Compound, System, Method, Quadrupole coupling eQVzz/h of ⁶⁹Ga [MHz], Net spin on the atom (in its Voronoi cell) [electrons]
monoclinic gallia, "Be replacing Ga complexed with Be replacing Ga, charge -1, spin 1/2, on the Ga site with 4 O at a mean 1.84 Å and the Ga site with 4 O at a mean 1.84 Å, about Cs symmetry, nucleus: Ga with 4 O at 1.83 to 1.87 Å, 3.45 Å from the atom with the most spin, mean of 2 alike", PBEsol on HSE06 geometries, 18.1, -0.001
gallium(III) nitride (GaN), "Sc replacing Ga complexed with Cd replacing Ga, charge 0, spin 1/2, about Cs symmetry, nucleus: Ga with 4 N at 1.93 to 1.95 Å, 1.95 Å from the atom with the most spin, mean of 2 alike", r2SCAN on HSE06 geometries, 11.8, -0.005